Simulation summary

Formula, Symmetry, Method, Remark, ΔE_mix vs. Pmm2 Mo2SeTe3 and Pmm2 W2SeTe3 [meV/atom]
Mo3WSe2Te6, Pmm2, rev-vdW-DF2, -, 3.736
MoW3Se2Te6, Pmm2, PBE, doubtful: it includes the strain energy of another functional's geometry, 4.617